Simulation summary

Crystal & Theory & Segregation energy relative to the bulk [eV] & Electron injection barrier shift [eV] \\
\hline
Sb-for-Si substitution at plane 5, site 8 (4-fold coordinated by Si) in wide sample 1 of the a-Ti0.50Si0.50-on-Si contact & r2SCAN (our DFT code, on VASP's structure, spin orbit: False) & -0.31 & -0.320 \\
Ga substituting for Si on the film side of the interface between Si and amorphous Ti0.50Si0.50 (sample 6, site 1, coordinated by 2 Ti and 4 Si) & HSE06 with spin–orbit coupling & -1.17 & 0.106 \\